{"compound": "CH2CCHCCH(ads) on the mixed Ni–Si termination of NiSi(010) (unit cell edges b < a < c)", "method": "optB88-vdW//rev-vdW-DF2", "remark": "the same calculation in rev-vdW-DF2 missed its lab check on binding energies", "adsorption free energy in the harmonic approximation at 200 °C and 10 Pa [eV]": -2.63, "adsorption free energy in the harmonic approximation at 300 °C and 10 Pa [eV]": -2.29, "adsorption free energy in the harmonic approximation at 400 °C and 10 Pa [eV]": -1.95}
{"compound": "InGaZnO4 with an amorphous structure", "system": "In atom (neighbours O at 2.06, 2.06, 2.11 and 2.14 Å; nearest metal Ga at 3.02 Å; 2.18 Å from the defect) at an O vacancy (charge +1; the missing O was bonded to 3 In; nearest metals In at 1.9 Å, In at 2.0 Å, In at 2.2 Å, Zn at 3.1 Å and In at 3.2 Å)", "method": "r2SCAN", "remark": "not checked against measurements; a learned potential made the glass; it may ionize in a larger cell; this method's Ga and In couplings were 30 to 70% too small in two measured radicals; the isotropic part lacks core polarization; this form is never the stable one in HSE06", "¹¹⁵In Fermi contact hyperfine coupling [MHz]": 246, "¹¹⁵In hyperfine coupling tensor principal component (smallest in magnitude) [MHz]": 237, "intermediate-magnitude principal value of the ¹¹⁵In hyperfine tensor [MHz]": 239, "largest-magnitude principal value of the ¹¹⁵In hyperfine tensor [MHz]": 261}
{"compound": "non-crystalline In–Ga–Zn oxide with [In]:[Ga]:[Zn] = 2:1:3", "system": "In atom (bonded to 5 O; 3.98 Å from the defect) at an O vacancy (charge +2; the missing O was bonded to 2 In and 2 Zn; nearest metals Zn at 2.5 Å, Zn at 2.5 Å, In at 2.5 Å, In at 3.0 Å and Zn at 3.1 Å)", "method": "r2SCAN", "remark": "not checked against measurements; a learned potential made the glass; without the cell's charged background, about 0.2 eV higher per unit of positive charge; with the core hole its sign may differ", "In 1s BE shift (initial state only) vs. mean In BE of the defect-free film [eV]": 0.22, "initial-state In 1s core-level shift (CLS) from the same atom's binding energy in the pristine structure [eV]": -0.08}
{"compound": "B-substituted polar orthorhombic HfO2 with B on 12.5% of cation sites and 3.12% of the O sites vacant to compensate it", "system": "stress-free, one quasi-random Hf28B4O62 cell, uniform polarization reversal through the tetragonal structure", "method": "PBEsol", "remark": "not checked against measurements; the tetragonal structure is no minimum here, so the path may pass by others", "switching barrier Eb [meV per formula unit]": 107.9, "ΔE between final and initial polarization states, E_final − E_initial, with dopants kept on their original sites [meV per formula unit]": 16.1, "half the switched polarization along c [μC/cm²]": 42.4}